DFT results

At the DFT-r2SCAN level, Ba2ZnIn3Al4 in P-4m2, tetragonal shows an interband imaginary permittivity ε″ at 3 eV of 17 and an interband imaginary permittivity ε″ at 5 eV of 4.4.